Q: What does r2SCAN give for Ge migration by the interstitial mechanism in Ta2C (P-3m1) (remark: not checked against measurements)?
A: The migration barrier (within the (001) plane) is 3.42 eV, the upper bound on the migration barrier (in all three dimensions) is 4.66 eV, the solution energy at the highest saddle (against bulk Ge) is 8.44 eV, the energy of the true interstitial above the lowest form, where it takes a host atom's site is 0.32 eV and the migration barrier as a true interstitial, never resting on a host atom's site is 3.11 eV.

Q: What does harmonic transition-state theory on RPBE//rev-vdW-DF2 give for CH₃CH₂I(ads) → CH₃CHI(ads) + H(ads) on Mo(110) at a CO precoverage of 10.7 nm⁻² (A = 1.12 nm²) (remark: the reactant is unbound in this method, so this means little)?
A: The log10 of the forward rate constant in s⁻¹ (200 °C) is -9.9, the log10 of the forward rate constant in s⁻¹ (300 °C) is -6.1 and the log10 of the forward rate constant in s⁻¹ (400 °C) is -3.3.

Q: What does r2SCAN+rVV10 give for a Ga dangling bond (backed by three As) near the interface of HfO2 on GaAs(110) (1.0 Å into the GaAs from interface 2, the lower (110) face of GaAs against HfO2, total charge 0, reaction: Ga• + H2O → Ga-OH + H) (remark: one path at one site in one model; the released atom ends up bonded, not free; the reactants have a lower arrangement; not checked against measurements)?
A: The forward barrier is 0.41 eV and the reaction energy (final less initial state) is -0.44 eV.

Q: What does TASK on r2SCAN+rVV10 geometries give for a zero-bias MIM junction of FE Hf₀.₅Zr₀.₅O₂(001) (Pca2_1) with Pt(111) on both sides (monodomain ordered-alloy ferroelectric 8 cation layers thick, fcc Pt constrained to its in-plane lattice, abrupt interfaces, polarization with respect to Fm-3m fluorite) (remark: not checked against measurements; the electrode is strained by up to 5.7%; an electrode reconstructed)?
A: The out-of-plane electric field in the film (negative if it opposes the polarization) is 2.4 MV/cm.

Task: estimate the ωB97X-D3(BJ) result for the entrance-channel complex of the gas-phase Hf(CH₃O)₂(CH₃)₂ + Al(CH₃)₃ → Hf(CH₃O)(CH₃)₃ + Al(CH₃O)(CH₃)₂ exchange reaction (in the singlet electronic state).
Answer: entropy at 298 K and 1 bar relative to the separated reactants -197.1 J/(mol K), Hf-Al distance (additional bond between the two reactants) 2.68 Å, Hf-Al Mayer bond order (additional bond between the two reactants) 0.24, Hf-C distance (additional bond between the two reactants) 2.63 Å, Hf-C Mayer bond order (additional bond between the two reactants) 0.31 and C-Al distance (additional bond between the two reactants) 2.05 Å

Q: What does r2SCAN give for GaSb (F-43m) (in uniaxial strain normal to (100), lateral lattice held)?
A: The distance between the Ga-Sb neighbours that the load stretches most (at 0% tensile strain) is 2.657 Å, the distance between the Ga-Sb neighbours that the load stretches most (at 1.2% tensile strain) is 2.667 Å, the distance between the Ga-Sb neighbours that the load stretches most (at 3% tensile strain) is 2.683 Å, the distance between the Ga-Sb neighbours that the load stretches most (at 6% tensile strain) is 2.711 Å, the distance between the Ga-Sb neighbours that the load stretches most (at 9% tensile strain) is 2.739 Å and the distance between the Ga-Sb neighbours that the load stretches most (at 12% tensile strain) is 2.767 Å.

Q: What does r2SCAN give for F on N's site with added H near the interface of Si3N4 on the polar faces of GaN (at a depth of 1.2 Å in GaN, measured from interface 1 between its Ga face (0001) and Si₃N₄) (remark: one site in one model; not checked against measurements)?
A: The binding energy (positive if bound) relative to a free H atom (charge +1 before and after) is 2.78 eV and the binding energy (positive if bound) relative to a free H atom (Fermi level at the CBM of GaN) is 2.16 eV.

Task: estimate the r2SCAN+rVV10 on rescaled r2SCAN geometries result for the bound O–vacancy pair, with the vacancy on the Co site, in CoSi₂ (cobalt disilicide) (Fm-3m) (relative to the defect-free crystal, O adjacent to 2 Si, H₂O as O source and H₂ as by-product, pure Co as reservoir for the removed Co) (remark: not checked against measurements).
Answer: solution energy (without zero-point energy) 2.26 eV and solution energy (with zero-point energy from r2SCAN) 2.03 eV

Task: estimate the r2SCAN result for an O atom (bonded to 3 In and 1 Ga; to 2 In and 1 Ga without the defect; 2.97 Å from the defect) at interstitial H (charge -1; as a hydroxyl; nearest metals Ga at 2.6 Å, In at 2.7 Å, In at 2.9 Å, In at 2.9 Å and Ga at 2.9 Å) in In-Ga-O in the amorphous phase (In:Ga at. ratio 1:1) (remark: such values missed their lab check; a learned potential made the glass; metals trap two of the electrons, and in HSE06 such forms are almost never as stable as charge +1).
Answer: quadrupole coupling C_Q of ¹⁷O 2.30 MHz and field-gradient asymmetry η 0.78

Task: estimate the PBEsol on HSE06 geometries result for Hf-site Lu next to O-site C in monoclinic hafnium(IV) oxide (P2₁/c) (charge +2, spin 1/2, on the O site with 3 Hf at a mean 2.08 Å, about C1 symmetry, nucleus: Hf with 7 O at 2.08 to 2.20 Å, 2.91 Å from the atom with the most spin) (remark: the isotropic part lacks core polarization).
Answer: isotropic ¹⁷⁷Hf hyperfine coupling a 21.8 MHz and axial ¹⁷⁷Hf hyperfine coupling b (A∥ = a + 2b) 2.44 MHz

Task: estimate the r2SCAN result for tetragonal (P42/nmc) HfO2 with Y on 3.12% of the cation sites and V on 3.12% of the cation sites (stress-free, one quasi-random Hf30YVO64 cell) (remark: not checked against measurements; the tetragonal cell is distorted, and is tetragonal only on average).
Answer: theoretical band gap (counting any defect levels) 2.7 eV

Q: What does r2SCAN give for an O atom (bonded to 3 In and 1 Zn; 3.03 Å from the defect) at an O vacancy (charge +2; the missing O was bonded to 2 In and 2 Zn; nearest metals Zn at 2.1 Å, In at 2.3 Å, Zn at 2.5 Å, In at 3.0 Å and In at 3.6 Å) in amorphous In-Zn oxide (In:Zn = 1:1) (remark: not checked against measurements; a learned potential made the glass; includes a lasting rearrangement of the glass; without the cell's charged background, about 0.2 eV higher per unit of positive charge; with the core hole its sign may differ)?
A: The initial-state O 1s binding-energy shift (relative to its element's mean in the defect-free film) is 0.29 eV and the initial-state O 1s binding-energy shift (relative to the same atom without the defect) is 0.21 eV.

Task: estimate the r2SCAN+rVV10 result for Sn/1T-HfS₂ monolayer (single adatom) (remark: this method missed its lab check on barriers; may depend on the cell and k-mesh).
Answer: hopping diffusion barrier in the easiest direction 0.407 eV

Q: What does HSE06 give for Si-site Sc in sinoite (disilicon dinitride oxide) (q = +1, S = 1, approximate C1 symmetry)?
A: The net spin on all the N atoms is 1.88 electrons, the net spin on all the O atoms is 0.14 electrons, the net spin on all the Sc atoms is -0.01 electrons and the net spin on all the Si atoms is -0.01 electrons.

Task: estimate the HSE06 result for In-site Rh in bixbyite diindium trioxide (Ia-3) (charge +2, spin 1, on the In site with 6 O at a mean 2.18 Å, about Ci symmetry, nucleus: In with 6 O at 2.12 to 2.28 Å, 3.35 Å from the atom with the most spin, mean of 2 alike) (remark: the isotropic part lacks core polarization).
Answer: isotropic ¹¹⁵In hyperfine coupling a -4.73 MHz and axial ¹¹⁵In hyperfine coupling b (A∥ = a + 2b) 0.35 MHz

Q: What does r2SCAN+rVV10 give for a 3-atom Re cluster on monolayer MoS2 (lowest form found, unreacted with the surface) (remark: this method missed its lab check; the intact adatom is only metastable; rests on an intact structure that is metastable against reacting with the surface)?
A: The binding energy per atom against isolated adatoms (positive if bound) is 2.15 eV.